First-principles data

Compound  Symmetry  Case  Method  Remark  Result  measured
monoclinic Sr2ZnAl3  Cm, monoclinic  -  r2SCAN  -  λ × mean-squared phonon energy from r2SCAN (SOC correction included, if any) 139 meV²; r2SCAN logarithmically averaged phonon energy ħω_log, with the spin-orbit coupling correction if any 17.1 meV  -
orthorhombic HfTiZnN  Cmcm, orthorhombic  -  r2SCAN  -  E_form -1.19 eV per atom  -
inverse spinel MgGa2O4  Imma, orthorhombic  -  r2SCAN  -  compression modulus 197 GPa  MgGa2O4 (spinel, Fd-3m): bulk modulus = 192 GPa (single crystal, 298 K, calculated from measured stiffnesses)
hexagonal PrNiZn4  P-6m2, hexagonal  -  r2SCAN  -  atomic volume 16.6 Å3/atom  -
wurtzite MgS  -  -  HSE06  -  computed energy band gap 4.57 eV  -
CaCu3Ti4O12  Im-3  -  r2SCAN+U  -  E_form -2.59 eV per atom  -
orthorhombic Y3GaO6  Cmc21, orthorhombic  -  harmonic phonons in HSE06 (as a correction to r2SCAN's)  -  average vibrational frequency calculated with the HSE06 hybrid functional 339 cm^-1; vibrational zero-point energy (ZPE) with the HSE06 hybrid functional 63.0 meV atom⁻¹; HSE06 frequency of the lowest cell-doubling zone-boundary mode (imaginary modes shown as negative) 64 cm^-1; highest HSE06 phonon frequency 696 cm^-1; 1D u_rms (O, 0 K, HSE06) 0.0546 Å; HSE06 mean force constant of O 191 N/m  -
chalcopyrite ZnSnP2  -  -  AMSET without the carriers' screening of phonons (r2SCAN's bands fitted to HSE06's, with spin-orbit coupling)  -  POP share of the total hole scattering rate at 600 K (pure crystal) 85 %; AMSET p-type PF_best/PF_worst at 600 K and the optimal doping for the best axis 1.1; doping-optimised p-type AMSET power factor along the most favourable axis at 600 K 53.7 μW/(cm K²); AMSET electrical conductivity at 600 K for a hole concentration of 10¹⁹ cm⁻³ 92 S/cm; hole mobility at p = 10¹⁹ cm⁻³ and 600 K (AMSET) 57 cm2/V·s  -
orthorhombic BiCuPdSe3(001) slab  P212121, orthorhombic  -  r2SCAN  -  γ_surf 0.25 J/m²  -
CaNiSi2O6  C2/c  -  r2SCAN+U, with HSE06's ε∞  -  static εr 8.2  static permittivity = 9.05 (ceramic, at 1 MHz, 94.8% dense, not porosity corrected)
monoclinic Mg4VO5  C2/m, monoclinic  temperature: 300  r2SCAN+U  -  Γ_4ph/Γ_total of heat-carrying phonons at 300 K (r2SCAN+U, BTE) 6.3 %; Λ50 (r2SCAN+U phonon BTE, 300 K) 47.1 nm  -
orthorhombic ScInTe3  Cmc21, orthorhombic  -  ensemble Monte Carlo (on r2SCAN's valleys corrected by HSE06)  with couplings borrowed from higher states  electron mobility parallel to the electric field (Monte Carlo) 230 cm2/V·s  -